Simulation summary

Formula	Symmetry	Method	Screening parameter μ [Å⁻¹]
tetragonal BiNa6H2Br	P4/mmm	a fit to the RPA's screening (on r2SCAN's bands)	1.01
cubic double perovskite BiLuBa2O6	-	a fit to the RPA's screening (on r2SCAN's bands)	1.38
tetragonal Tl3KCl4	P4/mmm	a fit to the RPA's screening (on r2SCAN's bands)	1.23
trigonal Mg2PbI6	P-3m1	a fit to the RPA's screening (on r2SCAN's bands)	1.17
orthorhombic Ga2Ca3P4	Pnnm	a fit to the RPA's screening (on r2SCAN's bands)	1.23
CsCl-type KCl	-	a fit to the RPA's screening (on r2SCAN's bands)	1.34
tetragonal Mg2TeS	I-42d	a fit to the RPA's screening (on r2SCAN's bands)	1.14
monoclinic Ba3P14	C2	a fit to the RPA's screening (on r2SCAN's bands)	1.21
high-pressure Ama2 LiBH4	-	a fit to the RPA's screening (on r2SCAN's bands)	1.22
hexagonal MgCsCl3	P63/mmc	a fit to the RPA's screening (on r2SCAN's bands)	1.29
tetragonal LuLiO2	I41/amd	a fit to the RPA's screening (on r2SCAN's bands)	1.41
Lu2O2S	P-3m1	a fit to the RPA's screening (on r2SCAN's bands)	1.44